Computed values

BaCu2Al3 in Cmcm was studied in r2SCAN+SOC, where its density of states within about 0.4 eV of the Fermi level equals 0.263 states/eV per atom.
Within r2SCAN, LiH3Si2O6 in Fdd2, No. 43 is found to have a volume of 10 Å³ per atom.
Within SOGGA, the (010) AgTeI surface in C2/m, No. 12 (t_film = 6.3 Å) is found to have a work function of 5.2 eV.
Within PBEsol, CoAsTe in P213, No. 198 is found to have a shear modulus (Hill average) of 90.51 GPa, a Young's modulus (Hill average) of 219.8 GPa, an elastic constant C11 of 289.7 GPa, an elastic constant C12 of 47.54 GPa and an elastic constant C44 of 74.38 GPa.
the (010) TiBi2 surface in Fddd, No. 70 (t_film = 5.1 Å) was studied in r2SCAN, where its work function equals 4.1 eV.
A neutral Cu vacancy (site 2 of 3) in AuCu5Zn2 in Pbam (32-atom cell, from the pure elements) was studied in r2SCAN, where its formation energy equals 0.8 eV.
Within r2SCAN, a neutral P vacancy in CrPd5P in P4/mmm (28-atom cell) is found to have a density of states within about 0.4 eV of the Fermi level of 0.761 states/eV per atom, a spin polarisation near the Fermi level of 45.47 %, a net spin moment of the cell of 13.46 μB and a largest spin moment on one atom of 3.507 μB.
Ca2AlCrF10 in P-1 was studied in HSE06, where its density equals 3.003 g/cm³, its mean distance to the nearest neighbour equals 1.895 Å, its lattice constant a equals 5.463 Å, its lattice constant b equals 5.493 Å, its lattice constant c equals 7.466 Å and its mean distance from Cr to its 6 nearest neighbours equals 1.912 Å.
Within PBEsol, MgPb2SSe2 in P3m1, No. 156 is found to have a calculated widest gap near the Fermi level of 0.252 eV and a calculated gap between filled and empty levels of 0.252 eV.
the (100) CdZn2SSe2 surface in I-4m2, No. 119 (t_film = 6.0 Å) was studied in r2SCAN, where its electron affinity equals 3.7 eV.
Within PBEsol, the (101) CaMnSb2 surface in P4/nmm, No. 129 (t_film = 11.9 Å) (remark: not the ground state) is found to have a density of states within about 0.2 eV of the Fermi level of 0.574 states/eV per atom, a spin polarisation near the Fermi level of -10.98 % and a largest spin moment on one atom of 2.842 μB.
The neutral point defect V_Sn (site 1 of 3) in La2Pd3IrSn4 in P-4m2, No. 115 (simulation box of 30 atoms) was studied in PBEsol (remark: doubtful: the cell's symmetry or starting geometry may have kept it from a lower structure), where its density of states within about 0.4 eV of the Fermi level equals 0.676 states/eV per atom.
Within PET-OMat-S (machine-learned potential), Rh substituting for Al in Ca4Al6O13 in I-43m (1 in 12) is found to have a substitution energy of 8.4 eV.
Within HSE06, the (100) surface of Cu2InAlS2Se2 in C2 (5.5 Å film) is found to have a calculated smallest direct gap of 2.424 eV.
Within SevenNet-0 (machine-learned potential), the neutral point defect V_Ni in Ni2H in P-3m1, No. 164 (27-atom cell, Ni-rich growth conditions) is found to have a formation energy of 0.8 eV.
MnRhNiGa in F-43m was studied in MACE-MPA-0 (machine-learned potential) (remark: without LO-TO splitting), where its highest zone-center phonon frequency equals 205 cm⁻¹.
In4AsP3S4 in Cm, No. 8 was studied in r2SCAN, where its density of states within about 0.4 eV of the Fermi level equals 0.115 states/eV per atom and its energy of mixing from InAsS and InPS in the P21/m structure equals -3.330 meV/atom.
Within r2SCAN, Ti4WCo3 in P4/mmm, No. 123 is found to have a lattice constant a of 3.035 Å, a lattice constant c of 11.88 Å, a density of 8.381 g/cm³, a mean distance to the nearest neighbour of 2.589 Å and a shortest distance between two atoms of 2.541 Å.
The neutral point defect V_Ga in In2GaP3 in Pmn21, No. 31 (simulation box of 24 atoms) was studied in r2SCAN, where its mean outward shift of the defect site's first shell of neighbours equals -0.631 Å and its largest shift of a host atom equals 2.293 Å.
Zn2SnS4 in P-42m, No. 111 was studied in r2SCAN, where its onset of strong absorption (10 per μm) equals 3.000 eV, its reflectance at 589 nm equals 20.34 %, its refractive index at 589 nm equals 2.634, its extinction coefficient at 589 nm equals 0.143, its refractive index at 193 nm equals 2.300 and its extinction coefficient at 193 nm equals 1.802.
Rb4Cd4O2Se3S in P1, No. 1 was studied in MACE-MPA-0 (machine-learned potential), where its shear modulus (Hill average) equals 11.65 GPa, its Young's modulus (Hill average) equals 29.74 GPa, its highest zone-centre vibration of the computed cell equals 507.6 cm⁻¹, its energy of mixing from Rb2Cd2OSe2 and Rb2Cd2OS2 in the C2/m structure equals -0.177 meV/atom, its Poisson's ratio (Hill average) equals 0.276 and its longitudinal speed of sound in a polycrystal equals 2.846 km/s.
Mg2Ag4SnGeSe8 in C2, No. 5 was studied in r2SCAN-L (remark: doubtful: it includes the strain energy of another functional's geometry), where its energy of mixing from MgAg2GeSe4 and MgAg2SnSe4 in the I-4 structure equals 1.993 meV/atom.
Within PBEsol, the (10-10) MgSn5 surface in P-62m, No. 189 (t_film = 4.9 Å) is found to have a surface energy of 0.5 J/m².
WNi2Si3 in Pmc21 was studied in PBEsol, where its volume equals 13 Å³ per atom.